ωB97X-D3(BJ) predicts that the vapor-phase ligand metathesis of WH2Cl4 with SiH4 giving WH3Cl3 and SiH3Cl has a W–H internuclear separation for the new bond in the first-listed product of 1.66 Å, a Mayer bond order between the newly bonded W and H atoms in the first product of 0.89, a Hirshfeld atomic charge of tungsten in product 1 of 0.44 e, a length of the newly formed Si–Cl bond in the second product of 2.05 Å, a second-product Mayer bond order for the newly created Si–Cl bond of 1.13 and a partial atomic charge of silicon in the second product (Hirshfeld method) of 0.34 e.